Computed values

1. In5Sn2 [C2/m, monoclinic], (001) surface plane, 22.1 Å thick film: HSE06 E_vac − E_F 3.94 eV
2. La3Cu4P4O2 [I4/mmm, tetragonal], neutral Cu antisite on the P site (4-fold site), cell size N_atoms = 26: PBEsol electronic density of states near the Fermi level (within about 0.4 eV) 0.181 states/eV per atom